{"compound": "NaRuSiO5", "space_group": "C2/c", "method": "r2SCAN", "degree of spin polarisation of a current flowing in the best direction [%]": 0.00, "maximal altermagnetic spin-splitting energy [eV]": 0.00, "mean altermagnetic band splitting [eV]": 0.000, "E(lowest non-altermagnetic order) − E(lowest altermagnetic order) [meV per magnetic atom]": -21.8}